- amorphous InGaZnO4 quenched at 3 K/ps, Zn atom (bonded to 4 O at 1.94 to 2.05 Å), melt-quench model no. 8, without defects: HSE06 on r2SCAN geometries (remark: such values missed their lab check; a learned potential made the glass) ⁶⁷Zn NMR quadrupolar coupling parameter C_Q 19.3 MHz